crystal, system, theory, remark, result
the reaction Mo((CH3)3CN)(N(CH3)2)2* → Mo((CH3)3CN)(N(CH3)2)* + N(CH3)2* on Mo(321), -, harmonic transition-state theory on RPBE//rev-vdW-DF2, -, base-10 logarithm of the forward reaction rate constant in s⁻¹ at 200 °C 11.1; base-10 logarithm of the forward reaction rate constant in s⁻¹ at 300 °C 11.4; base-10 logarithm of the forward reaction rate constant in s⁻¹ at 400 °C 11.7
dissociation step *CCHC(CC)CHCHCC → *CCHCCHCHCC + *C2 on O/Ru(0001) with 7.9 O atoms per nm² already on the surface, lateral cell area: 1.02 nm², harmonic transition-state theory on optB88-vdW//rev-vdW-DF2, "the same calculation in rev-vdW-DF2 missed its lab check on clean surfaces' barriers; the layer rearranges into a higher form than its reference, and a lower one may exist", "base-10 logarithm of the forward reaction rate constant in s⁻¹ at 200 °C -2.8; base-10 logarithm of the forward reaction rate constant in s⁻¹ at 300 °C 0.0; base-10 logarithm of the forward reaction rate constant in s⁻¹ at 400 °C 2.0; 300 °C reverse rate constant per site at unit coverages, log10(k/s⁻¹) 7.0"
reaction Rh(EtCp)(chd)* → Rh(EtCp)* + chd* on Rh(211), "chd: 1,3-cyclohexadiene", harmonic transition-state theory on rev-vdW-DF2, this method missed its lab check on barriers; DFT didn't follow the whole path, "base-10 logarithm of the forward reaction rate constant in s⁻¹ at 200 °C 12.4; base-10 logarithm of the forward reaction rate constant in s⁻¹ at 300 °C 12.6; base-10 logarithm of the forward reaction rate constant in s⁻¹ at 400 °C 12.8; 300 °C reverse rate constant per site at unit coverages, log10(k/s⁻¹) -2.5; log10 of the reaction probability per gas-surface collision at 300 °C 0.0"
C2H2* + O* -> CHC* + OH* on Ir (111), -, harmonic transition-state theory on optB88-vdW//rev-vdW-DF2, the same calculation in rev-vdW-DF2 missed its lab check on barriers, "log10 of the forward rate constant in s⁻¹ at 200 °C, per site at unit coverages -4.0; log10 of the forward rate constant in s⁻¹ at 300 °C, per site at unit coverages -1.0; log10 of the forward rate constant in s⁻¹ at 400 °C, per site at unit coverages 1.2; 300 °C reverse rate constant per site at unit coverages, log10(k/s⁻¹) 5.8"
reaction between adsorbed CH and one oxygen adatom giving adsorbed OH and a carbon adatom on the (110) face of tungsten, -, harmonic transition-state theory on rev-vdW-DF2, this method missed its lab check on barriers, "log10 of the forward rate constant in s⁻¹ at 200 °C, per site at unit coverages -10.0; log10 of the forward rate constant in s⁻¹ at 300 °C, per site at unit coverages -6.0; log10 of the forward rate constant in s⁻¹ at 400 °C, per site at unit coverages -3.1; 300 °C reverse rate constant per site at unit coverages, log10(k/s⁻¹) 6.5"